Simulation summary

According to r²SCAN, CsMoF4 in P2/m has a net spin moment of 0.00 Bohr magnetons per atom. At the r²SCAN level, CaYFe3O8 in P1 shows a net spin moment of 0.00 Bohr magnetons per atom.